Computed values

Calculations on WTiV2Si4 (Pmm2) ((100) biaxial strain, ε = -0.75%) with MACE-MPA-0 (machine-learned potential) yield an elastic strain energy of 2.072 meV/atom and a mean in-plane stress (negative in compression) of -0.315 GPa. With SevenNet-0 (machine-learned potential), we obtain for Cu2InAlO4 (C2/m) ((001) in-plane biaxial strain of +1%, no out-of-plane cell relaxation) an elastic strain energy of 2.761 meV/atom and a mean in-plane stress (negative in compression) of 3.538 GPa. With MEAM (force field), we obtain for NiCu3 (R-3m) ((0001) biaxial strain, ε = +0.5%) an elastic strain energy of 0.545 meV/atom and a mean in-plane stress (negative in compression) of 1.488 GPa. With PET-MAD-S 1.6 (machine-learned potential), we obtain for BaSrHfTiO6 (Pmm2) ((001) in-plane biaxial strain of -4.5%, no out-of-plane cell relaxation) an elastic strain energy of 78.57 meV/atom and a mean in-plane stress (negative in compression) of -23.47 GPa. Calculations on TaNb5N6 (Pmm2) ((100) biaxial strain, ε = +0.5%) with PBEsol yield an elastic strain energy of 0.853 meV/atom and a mean in-plane stress (negative in compression) of 3.334 GPa. Calculations on chalcopyrite zinc germanium diphosphide ((001) in-plane biaxial strain of -3%, no out-of-plane cell relaxation) with PET-MAD-S 1.6 (machine-learned potential) yield an elastic strain energy of 20.14 meV/atom and a mean in-plane stress (negative in compression) of -5.763 GPa. Calculations on GeSiO4 (P2) (-1.5% uniaxial strain along [001], other dimensions held) with r2SCAN yield an elastic strain energy of 0.675 meV/atom and a uniaxial normal stress (compression negative) of -1.111 GPa. With MEAM (force field), we obtain for MnFe3 (P2/m) (+2.25% [001]/[010] shear strain) an elastic strain energy of 1.868 meV/atom and a tangential stress of 2.243 GPa. Calculations on ordered HgSe0.4Te0.6 (R3m) ((001) biaxial strain, ε = +1%) with r2SCAN yield an elastic strain energy of 1.585 meV/atom and a mean in-plane stress (negative in compression) of 0.750 GPa. With r2SCAN, we obtain for TiSn3S8 (R-3m) (+2% uniaxial deformation along [1-100]) an elastic strain energy of 1.825 meV/atom and a uniaxial normal stress (compression negative) of 1.356 GPa. Calculations on SrSn2As2 (R-3m) ((0001) biaxial strain, ε = -0.8%) with revPBE+D3(BJ) yield an elastic strain energy of 1.166 meV/atom and a mean in-plane stress (negative in compression) of -0.876 GPa. Calculations on PtNi3 (Pmmm) (+2.4% uniaxial deformation along [010]) with MEAM (force field) yield an elastic strain energy of 2.910 meV/atom and a uniaxial normal stress (compression negative) of 3.275 GPa.